DFT results

When ordered Mg0.75Zn0.25Zr3 (P4/mmm) is calculated with r²SCAN, the unscreened free-carrier plasma energy ħω_p is 2.55 eV, the lowest-energy plasmon is 15.74 eV, the negative of the ratio of the real to the imaginary part of the permittivity at 633 nm is 0.26, the opaque-surface solar absorptance α_sol is 37 %, the luminous transmittance T_lum for a 10 nm thin film is 23 % and the hyperbolic bandwidth is 0.00 eV.